Computed values

PBEsol predicts that B4As3Sb in Cm (-1% biaxial strain in the (001) plane) (remark: doubtful) has a static dielectric constant of 10.6.
PBE predicts that PbSb2O6 in R3, no. 146 has a lowest optical-branch frequency at the BZ center (negative for an imaginary mode) of 65.15 1/cm.
GFN1-xTB (tight binding) predicts that InGaAl2P4 in Pm, no. 6 (ε_[010] = -1.5%, uniaxial) has an atomic volume of 22.6 Å3/atom.
MACE-MPA-0 (machine-learned potential) gives Zn2InAl3O8 in Cm, no. 8 (biaxial ε_∥ = -1.5%, (100) plane) an atomic volume of 10.6 Å3/atom.
PBE+D3 gives Sn2Al in I4/mmm, no. 139 a N(E) within ~0.2 eV of E_F of 0.573 states/eV per atom.
PBE+rVV10L predicts that a sheet of SnGeS2TeSe (+3% uniaxial strain in its plane, at right angles to a shortest lattice vector, other dimensions held) has a computed band gap E_g of 0.00 eV.
HSE06@PBE gives MgZnAl4O8 in F-43m, no. 216 (biaxial ε_∥ = +0.75%, (111) plane) a computed E_g (direct) of 6.218 eV.
PET-OMat-S (machine-learned potential) gives LaPdFeGe2 in F222 a compression modulus of 84 GPa.